Crystal & Symmetry & System & Method & Remark & Surface binding energy per adsorbed O atom with respect to ½ O2 (negative if favourable, not ZPE-corrected) [eV] \\
\hline
ruthenium aluminide (RuAl) & Pm-3m & unsupported (110) film with a thickness of 0.63 nm, made, 3 atomic layers, with 7.9 O atoms/nm² adsorbed in an ordered layer on the top face & PBEsol on rescaled r2SCAN geometries & not checked against measurements & -3.21 \\